[r²SCAN+D3(BJ)] alpha-SnO (No. 129), Sb_Sn defect, 25% Sb: a = 3.758 angstrom, cell length c = 4.585 angstrom, mean dopant–neighbour distance over the 4 closest atoms = 2.167 angstrom, relative change in volume per atom = -5.996 %
[BLYP] orthorhombic Mg2Ge2C2SeS (No. 42) (remark: doubtful: it includes the strain energy of another functional's geometry): energy relative to the composition-weighted average of MgGeCS and MgGeCSe in their Pmm2 forms = 2.435 meV/atom
[PBE] alpha-cristobalite SiO2 (P41212), neutral Si vacancy, 24-atom cell: net spin magnetic moment per cell = 4 μ_B
[PBEsol] Pd, thin (111)-oriented layer, about 11 Å thick, with Au for the outermost Pd: mean NN distance = 2.745 angstrom, out-of-plane distance between the outermost atoms = 9.221 angstrom, substituent–host nearest-neighbor distance in the film = 2.849 angstrom